Simulation summary

r²SCAN+rVV10 predicts that the (100) face of Ga₄Ba₇Sb₉ (Pmmn, #59) (Ba₃Ga₂Sb₅-terminated, with Ga beneath and, on the other side, Ga-terminated, with 2 Sb beneath) has a surface energy γ̄ (mean of top and bottom surfaces) of 0.73 J/m² and a mean tensile surface stress averaged over in-plane directions of 0.8 N/m.
r2SCAN meta-GGA predicts that the (001) face of Sc₄GeSe₃ (I4/mmm, #139) (Sc₂GeSe-terminated, with Sc beneath and, on the other side, Sc-terminated, with 2 Se beneath) has a surface energy γ̄ (mean of top and bottom surfaces) of 0.65 J/m² and a mean tensile surface stress averaged over in-plane directions of 1.7 N/m.
r2SCAN meta-GGA gives the (001) face of GaZn₃Ti₄ (Pmmm, #47) (TiGa-terminated, with TiZn beneath and, on the other side, TiZn-terminated, with TiZn and TiZn beneath) a surface energy γ̄ (mean of top and bottom surfaces) of 1.75 J/m² and a mean tensile surface stress averaged over in-plane directions of 2.1 N/m.
r2SCAN meta-GGA gives the (010) face of Pd₂Ca₂Si (Fdd2, #43) (Si-terminated, with Ca beneath and, on the other side, Ca-terminated, with 2 Pd beneath) a surface energy γ̄ (mean of top and bottom surfaces) of 1.20 J/m² and a mean tensile surface stress averaged over in-plane directions of 1.2 N/m.